Relaxed structures from a DFT study of W on Pt's site at the top of the slip by 1/6[11-2] on (111) in Pt (Fm-3m)

They can include metastable forms and reference structures, such as a clean host or a free molecule. Learned potentials proposed many of the starting structures, and made any amorphous part.

A guest at one site (Pt119W), relaxed in r2SCAN with the slip held:
120
Lattice="8.3613 -4.8274 0 0 9.6548 0 -0.1672 1.5126 22.8473" pbc="T T T"
Pt 5.574 -1.608 1.088
Pt 1.396 0.806 1.102
Pt 4.179 0.805 1.104
Pt 6.967 0.805 1.09
Pt 0.005 3.216 1.093
Pt 2.787 3.216 1.109
Pt 5.569 3.215 1.095
Pt 1.394 5.632 1.09
Pt 4.18 5.63 1.091
Pt 6.969 5.632 1.088
Pt 0.001 8.047 1.087
Pt 2.787 8.05 1.087
Pt 4.182 -0.802 3.378
Pt 6.974 -0.807 3.355
Pt 0.004 1.607 3.377
Pt 2.788 1.608 3.404
Pt 5.571 1.606 3.382
Pt 1.397 4.023 3.382
Pt 4.176 4.021 3.384
Pt 6.961 4.02 3.354
Pt -0.001 6.438 3.359
Pt 2.787 6.443 3.354
Pt 5.574 6.436 3.359
Pt 1.394 8.854 3.375
Pt 6.958 -2.403 5.631
Pt 6.976 2.425 5.635
Pt -0.013 4.833 5.634
Pt 5.587 4.83 5.636
Pt 1.398 7.228 5.63
Pt 4.178 7.226 5.632
Pt 0.011 9.662 5.647
Pt 2.788 -0.004 5.679
Pt 5.563 0.007 5.654
Pt 1.391 2.415 5.682
Pt 4.183 2.414 5.688
Pt 2.787 4.812 5.656
Pt 5.549 -1.603 7.907
Pt 6.946 0.826 7.913
Pt -0.035 3.241 7.905
Pt 5.607 3.238 7.916
Pt 1.386 5.607 7.908
Pt 4.19 5.603 7.913
Pt 6.986 5.651 7.905
Pt 2.789 8.003 7.903
Pt 0.025 8.052 7.904
Pt 1.421 0.82 7.983
Pt 4.152 0.824 7.994
Pt 2.79 3.185 7.996
Pt 4.161 -0.778 10.207
Pt 6.961 -0.791 10.204
Pt 0.037 1.627 10.204
W 2.759 1.594 10.235
Pt 5.528 1.619 10.23
Pt 1.406 3.993 10.212
Pt 4.165 3.975 10.232
Pt 6.983 4.031 10.201
Pt 0.005 6.44 10.192
Pt 2.796 6.424 10.203
Pt 5.577 6.439 10.192
Pt 1.429 8.875 10.201
Pt 5.387 -1.712 12.536
Pt 8.17 -1.707 12.548
Pt 1.249 0.72 12.49
Pt 4.015 0.723 12.479
Pt 6.8 0.704 12.548
Pt 2.635 3.116 12.481
Pt 8.2 3.119 12.532
Pt 1.21 5.521 12.538
Pt 4.011 5.539 12.548
Pt 6.803 5.541 12.533
Pt 2.607 7.929 12.545
Pt 5.435 3.139 12.565
Pt 8.202 -3.317 14.83
Pt 4.012 -0.898 14.831
Pt 6.801 -0.906 14.846
Pt 2.624 1.514 14.823
Pt 5.402 1.509 14.838
Pt 8.192 1.514 14.847
Pt 1.228 3.923 14.835
Pt 4.008 3.925 14.841
Pt 6.802 3.927 14.848
Pt 2.616 6.342 14.847
Pt 5.407 6.338 14.847
Pt 1.227 8.761 14.829
Pt 6.8 -2.511 17.115
Pt 2.621 -0.098 17.1
Pt 5.404 -0.098 17.106
Pt 8.189 -0.094 17.121
Pt 1.226 2.32 17.104
Pt 4.013 2.318 17.108
Pt 6.801 2.319 17.12
Pt 2.618 4.729 17.112
Pt 5.41 4.731 17.122
Pt 8.199 4.733 17.103
Pt 1.226 7.143 17.115
Pt 4.014 7.139 17.119
Pt 5.406 -1.705 19.385
Pt 8.195 -1.705 19.387
Pt 1.229 0.709 19.377
Pt 4.011 0.708 19.38
Pt 6.796 0.709 19.388
Pt 2.619 3.121 19.39
Pt 5.406 3.121 19.39
Pt 8.196 3.124 19.385
Pt 1.226 5.534 19.391
Pt 4.013 5.532 19.393
Pt 6.805 5.536 19.387
Pt 2.62 7.948 19.383
Pt 8.195 -3.315 21.66
Pt 4.013 -0.901 21.657
Pt 6.801 -0.901 21.661
Pt 2.62 1.512 21.665
Pt 5.406 1.512 21.663
Pt 8.194 1.514 21.663
Pt 1.227 3.926 21.671
Pt 4.013 3.926 21.672
Pt 6.8 3.926 21.662
Pt 2.62 6.339 21.667
Pt 5.407 6.34 21.663
Pt 1.226 8.754 21.656

A guest at one site (Pt119W), relaxed in r2SCAN with the slip held:
120
Lattice="8.3613 -4.8274 0 0 9.6548 0 -0.1672 1.5126 22.8473" pbc="T T T"
Pt 5.582 -1.613 1.078
Pt 1.394 0.803 1.121
Pt 4.178 0.802 1.1
Pt 6.968 0.805 1.085
Pt 0.005 3.217 1.103
Pt 2.783 3.217 1.103
Pt 5.567 3.214 1.078
Pt 1.394 5.639 1.077
Pt 4.18 5.633 1.086
Pt 6.971 5.63 1.102
Pt -0.002 8.049 1.1
Pt 2.789 8.049 1.099
Pt 4.175 -0.802 3.375
Pt 6.955 -0.8 3.362
Pt -0.002 1.611 3.403
Pt 2.791 1.61 3.403
Pt 5.583 1.617 3.362
Pt 1.393 4.015 3.377
Pt 4.192 4.028 3.362
Pt 6.974 4.027 3.375
Pt 0.002 6.425 3.36
Pt 2.784 6.424 3.361
Pt 5.566 6.444 3.362
Pt 1.394 8.846 3.402
Pt 6.931 -2.392 5.635
Pt 5.549 0.022 5.645
Pt 4.218 2.435 5.635
Pt 6.999 2.423 5.644
Pt -0.01 4.798 5.644
Pt 2.795 4.795 5.645
Pt 5.599 4.848 5.645
Pt 1.394 7.198 5.633
Pt 4.15 7.247 5.644
Pt 2.758 0.017 5.7
Pt 1.393 2.381 5.702
Pt 0.031 9.674 5.701
Pt 5.564 -1.603 7.903
Pt 4.132 0.809 7.916
Pt 6.967 0.803 7.893
Pt 0.018 3.175 7.917
Pt 2.766 3.175 7.917
Pt 5.584 3.224 7.903
Pt 1.393 5.621 7.901
Pt 4.181 5.632 7.894
Pt 7.016 5.637 7.915
Pt 0.028 8.085 7.914
Pt 2.758 8.084 7.914
W 1.398 0.806 7.955
Pt 4.211 -0.821 10.221
Pt 6.99 -0.814 10.194
Pt 0.012 1.593 10.177
Pt 2.786 1.61 10.177
Pt 5.571 1.59 10.19
Pt 4.163 4.029 10.191
Pt 6.931 4.001 10.223
Pt 1.395 4.059 10.222
Pt -0.009 6.448 10.192
Pt 5.58 6.422 10.192
Pt 2.79 6.459 10.193
Pt 1.384 8.871 10.174
Pt 5.409 -1.705 12.548
Pt 8.193 -1.698 12.548
Pt 1.222 0.705 12.539
Pt 4.009 0.707 12.538
Pt 6.8 0.71 12.535
Pt 2.617 3.118 12.543
Pt 5.406 3.12 12.535
Pt 8.198 3.12 12.543
Pt 4.014 5.533 12.536
Pt 6.8 5.539 12.544
Pt 2.626 7.946 12.543
Pt 1.228 5.537 12.551
Pt 8.195 -3.314 14.844
Pt 4.013 -0.899 14.848
Pt 6.8 -0.899 14.848
Pt 2.617 1.512 14.842
Pt 5.404 1.513 14.838
Pt 8.194 1.512 14.844
Pt 4.013 3.925 14.841
Pt 6.8 3.927 14.84
Pt 2.622 6.339 14.846
Pt 5.409 6.341 14.843
Pt 1.227 8.752 14.84
Pt 1.227 3.925 14.854
Pt 6.802 -2.51 17.117
Pt 2.618 -0.096 17.111
Pt 5.407 -0.097 17.113
Pt 8.194 -0.094 17.119
Pt 1.226 2.318 17.12
Pt 4.012 2.317 17.114
Pt 6.799 2.316 17.108
Pt 2.621 4.731 17.118
Pt 5.408 4.729 17.11
Pt 8.194 4.731 17.11
Pt 1.226 7.145 17.113
Pt 4.016 7.143 17.113
Pt 5.407 -1.706 19.386
Pt 8.194 -1.705 19.395
Pt 1.226 0.709 19.389
Pt 4.013 0.708 19.385
Pt 6.8 0.709 19.385
Pt 2.62 3.122 19.393
Pt 5.407 3.121 19.384
Pt 8.194 3.121 19.381
Pt 1.227 5.535 19.39
Pt 4.014 5.536 19.385
Pt 6.801 5.535 19.386
Pt 2.619 7.949 19.382
Pt 8.195 -3.314 21.672
Pt 4.012 -0.901 21.658
Pt 6.804 -0.903 21.664
Pt 2.619 1.513 21.671
Pt 5.406 1.513 21.659
Pt 8.194 1.512 21.66
Pt 1.227 3.924 21.674
Pt 4.01 3.925 21.662
Pt 6.802 3.927 21.658
Pt 2.62 6.339 21.66
Pt 5.408 6.341 21.661
Pt 1.226 8.758 21.659

A guest at one site (Pt119W), relaxed in r2SCAN with the slip held:
120
Lattice="8.3613 -4.8274 0 0 9.6548 0 -0.1672 1.5126 22.8473" pbc="T T T"
Pt 5.566 -1.603 1.088
Pt 1.393 0.8 1.118
Pt 4.179 0.807 1.097
Pt 6.959 0.809 1.087
Pt -0.003 3.22 1.12
Pt 2.79 3.22 1.12
Pt 5.582 3.224 1.088
Pt 1.394 5.629 1.099
Pt 4.19 5.636 1.088
Pt 6.97 5.634 1.098
Pt 0 8.035 1.087
Pt 2.786 8.036 1.086
Pt 4.156 -0.798 3.376
Pt 6.934 -0.785 3.36
Pt 0.027 1.624 3.416
Pt 2.761 1.624 3.415
Pt 5.555 1.628 3.375
Pt 1.394 3.992 3.417
Pt 4.214 4.043 3.362
Pt 6.992 4.03 3.376
Pt -0.008 6.412 3.376
Pt 2.795 6.412 3.377
Pt 5.593 6.455 3.376
Pt 1.393 8.81 3.36
Pt 7.016 -2.413 5.642
Pt 2.763 0.04 5.64
Pt 5.574 0 5.64
Pt 4.133 2.414 5.641
Pt 6.967 2.414 5.641
Pt 0.023 4.786 5.642
Pt 2.764 4.787 5.643
Pt 5.575 4.828 5.642
Pt 1.393 7.24 5.641
Pt 4.182 7.242 5.642
Pt 0.024 9.694 5.641
W 1.394 2.414 5.651
Pt 5.592 -1.626 7.901
Pt 1.396 0.833 7.865
Pt 4.214 0.785 7.917
Pt 6.991 0.799 7.902
Pt 0.027 3.206 7.868
Pt 2.761 3.203 7.87
Pt 5.556 3.201 7.903
Pt 4.156 5.626 7.904
Pt 6.934 5.613 7.917
Pt 1.392 5.67 7.919
Pt -0.008 8.069 7.902
Pt 2.794 8.068 7.902
Pt 4.172 -0.809 10.214
Pt 6.953 -0.803 10.205
Pt 0.001 1.61 10.182
Pt 2.791 1.611 10.183
Pt 5.574 1.609 10.216
Pt 1.397 4.026 10.187
Pt 4.201 4.035 10.205
Pt 6.974 4.019 10.214
Pt -0.006 6.432 10.217
Pt 2.787 6.437 10.218
Pt 5.575 6.442 10.215
Pt 1.387 8.839 10.203
Pt 8.192 -1.706 12.534
Pt 1.227 0.705 12.532
Pt 4.01 0.713 12.54
Pt 2.617 3.119 12.533
Pt 1.227 5.529 12.547
Pt 6.805 5.539 12.543
Pt 5.404 -1.703 12.552
Pt 6.799 0.713 12.557
Pt 5.407 3.125 12.552
Pt 8.195 3.119 12.553
Pt 4.014 5.534 12.554
Pt 2.624 7.945 12.555
Pt 8.195 -3.315 14.839
Pt 4.017 -0.899 14.847
Pt 6.806 -0.903 14.847
Pt 2.619 1.512 14.839
Pt 5.407 1.51 14.848
Pt 1.226 3.926 14.846
Pt 4.007 3.924 14.846
Pt 6.797 3.927 14.846
Pt 5.406 6.338 14.848
Pt 1.226 8.758 14.844
Pt 8.196 1.514 14.852
Pt 2.618 6.342 14.852
Pt 6.802 -2.511 17.114
Pt 2.62 -0.096 17.111
Pt 5.408 -0.098 17.114
Pt 8.194 -0.096 17.121
Pt 1.226 2.318 17.113
Pt 4.012 2.316 17.113
Pt 6.8 2.317 17.116
Pt 2.619 4.731 17.12
Pt 5.406 4.73 17.114
Pt 8.193 4.731 17.11
Pt 1.226 7.147 17.117
Pt 4.014 7.144 17.116
Pt 5.408 -1.706 19.385
Pt 8.195 -1.705 19.394
Pt 1.226 0.714 19.383
Pt 4.012 0.708 19.383
Pt 6.803 0.706 19.387
Pt 2.619 3.122 19.393
Pt 5.406 3.122 19.385
Pt 8.194 3.121 19.385
Pt 1.226 5.534 19.396
Pt 4.011 5.534 19.388
Pt 6.802 5.535 19.383
Pt 2.62 7.949 19.385
Pt 5.415 1.508 21.649
Pt 5.4 6.336 21.649
Pt 1.226 8.762 21.648
Pt 8.192 -3.311 21.669
Pt 4.013 -0.901 21.658
Pt 6.803 -0.904 21.671
Pt 2.622 1.516 21.668
Pt 8.198 1.512 21.671
Pt 1.226 3.925 21.685
Pt 4.011 3.924 21.67
Pt 6.801 3.927 21.658
Pt 2.615 6.34 21.671

A guest at one site (Pt119W), relaxed in r2SCAN with the slip held:
120
Lattice="8.3613 -4.8274 0 0 9.6548 0 -0.1672 1.5126 22.8473" pbc="T T T"
Pt 5.55 -1.603 1.1
Pt 8.327 -1.589 1.084
Pt 1.42 0.82 1.139
Pt 4.155 0.82 1.139
Pt 6.95 0.823 1.1
Pt 2.787 3.19 1.14
Pt 5.609 3.238 1.084
Pt 1.386 5.607 1.101
Pt 4.188 5.607 1.101
Pt 6.986 5.65 1.1
Pt 2.787 8.005 1.084
Pt 0.024 8.052 1.1
Pt 4.159 -0.765 3.366
Pt 6.969 -0.805 3.369
Pt 0.047 1.609 3.368
W 2.787 1.608 3.364
Pt 5.527 1.609 3.367
Pt 1.417 3.984 3.37
Pt 4.157 3.984 3.369
Pt 6.966 4.022 3.37
Pt -0.001 6.437 3.369
Pt 2.787 6.438 3.371
Pt 5.575 6.437 3.37
Pt 1.416 8.89 3.367
Pt 6.989 -2.433 5.635
Pt 2.787 0.03 5.59
Pt 5.609 -0.02 5.649
Pt 1.422 2.397 5.592
Pt 4.153 2.398 5.592
Pt 6.947 2.394 5.635
Pt 0.027 4.821 5.636
Pt 5.547 4.821 5.636
Pt 1.385 7.267 5.635
Pt 4.189 7.268 5.635
Pt -0.035 9.635 5.65
Pt 2.787 4.868 5.652
Pt 5.587 -1.614 7.915
Pt 1.39 0.802 7.882
Pt 4.185 0.802 7.882
Pt 6.977 0.797 7.916
Pt 0.007 3.216 7.906
Pt 2.787 3.223 7.884
Pt 5.566 3.215 7.906
Pt 1.395 5.645 7.918
Pt 4.178 5.645 7.918
Pt 6.958 5.624 7.917
Pt -0.013 8.041 7.916
Pt 2.788 8.051 7.904
Pt 4.171 -0.808 10.201
Pt 6.949 -0.796 10.226
Pt 0.003 1.617 10.202
Pt 2.787 1.61 10.183
Pt 5.573 1.618 10.203
Pt 1.386 4.017 10.206
Pt 4.189 4.018 10.206
Pt 6.986 4.033 10.225
Pt 0 6.436 10.215
Pt 2.786 6.417 10.228
Pt 5.574 6.436 10.215
Pt 1.402 8.848 10.201
Pt 5.405 -1.704 12.547
Pt 8.195 -1.706 12.55
Pt 1.227 0.708 12.538
Pt 4.013 0.709 12.536
Pt 2.621 3.119 12.542
Pt 5.407 3.122 12.549
Pt 8.195 3.123 12.55
Pt 2.619 7.948 12.547
Pt 6.8 0.711 12.551
Pt 1.226 5.532 12.553
Pt 4.014 5.532 12.555
Pt 6.8 5.538 12.552
Pt 8.197 -3.316 14.846
Pt 4.014 -0.9 14.842
Pt 6.803 -0.902 14.846
Pt 2.62 1.513 14.845
Pt 5.405 1.511 14.845
Pt 8.194 1.513 14.848
Pt 6.798 3.926 14.847
Pt 5.407 6.341 14.848
Pt 1.226 8.755 14.843
Pt 1.228 3.925 14.851
Pt 4.012 3.926 14.851
Pt 2.619 6.342 14.85
Pt 6.801 -2.51 17.113
Pt 2.62 -0.091 17.111
Pt 5.406 -0.097 17.111
Pt 8.198 -0.099 17.115
Pt 1.228 2.318 17.122
Pt 4.013 2.318 17.122
Pt 6.8 2.317 17.113
Pt 2.62 4.729 17.123
Pt 5.403 4.729 17.115
Pt 8.195 4.73 17.112
Pt 1.226 7.144 17.113
Pt 4.014 7.144 17.113
Pt 5.406 -1.706 19.382
Pt 8.196 -1.709 19.395
Pt 1.224 0.712 19.393
Pt 4.016 0.712 19.393
Pt 6.807 0.704 19.373
Pt 2.62 3.122 19.409
Pt 5.405 3.119 19.395
Pt 8.194 3.122 19.382
Pt 1.23 5.535 19.395
Pt 4.009 5.535 19.395
Pt 6.794 5.531 19.373
Pt 2.62 7.958 19.372
Pt 8.197 -3.313 21.668
Pt 4.012 -0.912 21.657
Pt 6.793 -0.894 21.658
Pt 2.62 1.507 21.688
Pt 5.404 1.514 21.668
Pt 8.184 1.518 21.658
Pt 1.224 3.928 21.69
Pt 4.016 3.928 21.69
Pt 6.809 3.933 21.658
Pt 2.62 6.336 21.669
Pt 5.417 6.345 21.658
Pt 1.227 8.743 21.657

A guest at one site (Pt119W), relaxed in r2SCAN with the slip held:
120
Lattice="8.3613 -4.8274 0 0 9.6548 0 -0.1672 1.5126 22.8473" pbc="T T T"
Pt 5.575 -1.61 1.093
W 1.394 0.807 1.091
Pt 4.133 0.804 1.092
Pt 6.967 0.805 1.093
Pt 0.023 3.178 1.094
Pt 2.764 3.179 1.094
Pt 5.574 3.218 1.093
Pt 1.394 5.632 1.094
Pt 4.181 5.632 1.094
Pt 7.015 5.631 1.093
Pt 0.023 8.085 1.091
Pt 2.764 8.085 1.091
Pt 0.027 1.593 3.32
Pt 2.76 1.593 3.319
Pt 1.393 8.879 3.319
Pt 4.215 -0.824 3.377
Pt 6.994 -0.811 3.362
Pt 5.555 1.591 3.361
Pt 4.155 4.017 3.362
Pt 6.933 4.003 3.377
Pt 1.394 4.063 3.378
Pt 5.594 6.419 3.362
Pt -0.008 6.462 3.362
Pt 2.796 6.462 3.362
Pt 6.973 -2.416 5.636
Pt 2.789 -0.002 5.614
Pt 5.583 -0.006 5.646
Pt 1.393 2.417 5.616
Pt 4.175 2.412 5.635
Pt 6.956 2.409 5.647
Pt 0.001 4.838 5.648
Pt 2.786 4.839 5.647
Pt 5.566 4.821 5.647
Pt 1.394 7.245 5.635
Pt 4.193 7.237 5.647
Pt -0.003 9.652 5.614
Pt 5.567 -1.605 7.924
Pt 1.394 0.805 7.89
Pt 4.178 0.808 7.903
Pt 6.967 0.804 7.915
Pt -0.002 3.215 7.905
Pt 2.789 3.215 7.904
Pt 5.581 3.223 7.923
Pt 1.393 5.623 7.924
Pt 4.181 5.632 7.915
Pt 6.971 5.635 7.904
Pt 0.005 8.046 7.902
Pt 2.783 8.046 7.902
Pt 4.176 -0.801 10.21
Pt 6.966 -0.806 10.214
Pt 0 1.609 10.207
Pt 2.788 1.61 10.205
Pt 5.576 1.61 10.21
Pt 1.395 4.018 10.215
Pt 4.182 4.023 10.213
Pt 6.972 4.024 10.21
Pt 0.001 6.434 10.212
Pt 2.785 6.435 10.211
Pt 5.573 6.437 10.211
Pt 1.393 8.853 10.203
Pt 5.409 -1.706 12.548
Pt 1.226 0.707 12.548
Pt 4.014 0.707 12.544
Pt 6.802 0.709 12.548
Pt 5.406 3.122 12.547
Pt 8.194 3.123 12.544
Pt 4.013 5.536 12.548
Pt 6.799 5.535 12.546
Pt 2.62 7.95 12.542
Pt 8.195 -1.706 12.552
Pt 2.619 3.121 12.551
Pt 1.227 5.536 12.551
Pt 4.013 -0.901 14.843
Pt 6.805 -0.903 14.846
Pt 5.405 1.513 14.844
Pt 8.194 1.513 14.845
Pt 4.008 3.924 14.845
Pt 6.801 3.926 14.843
Pt 2.62 6.34 14.845
Pt 5.409 6.34 14.845
Pt 1.227 8.758 14.844
Pt 8.196 -3.315 14.854
Pt 2.618 1.512 14.853
Pt 1.226 3.925 14.855
Pt 6.803 -2.514 17.123
Pt 2.622 -0.093 17.122
Pt 5.414 -0.102 17.101
Pt 8.198 -0.097 17.123
Pt 1.226 2.318 17.137
Pt 4.011 2.314 17.122
Pt 6.8 2.317 17.11
Pt 2.616 4.731 17.122
Pt 5.4 4.726 17.101
Pt 8.192 4.735 17.122
Pt 4.013 7.144 17.11
Pt 1.226 7.154 17.1
Pt 5.398 -1.7 19.382
Pt 8.191 -1.704 19.414
Pt 1.226 0.704 19.413
Pt 4.01 0.71 19.392
Pt 6.79 0.712 19.382
Pt 2.623 3.124 19.414
Pt 5.415 3.128 19.382
Pt 8.195 3.111 19.381
Pt 1.226 5.531 19.393
Pt 4.024 5.54 19.381
Pt 6.804 5.537 19.393
Pt 2.619 7.939 19.382
Pt 3.99 -0.895 21.67
Pt 6.768 -0.881 21.655
Pt -0.141 1.527 21.711
Pt 2.594 1.527 21.711
Pt 5.389 1.531 21.671
Pt 8.187 1.488 21.671
Pt 1.226 3.896 21.712
Pt 4.047 3.947 21.654
Pt 6.824 3.933 21.67
Pt 2.627 6.316 21.671
Pt 5.425 6.359 21.671
Pt 1.226 8.713 21.654
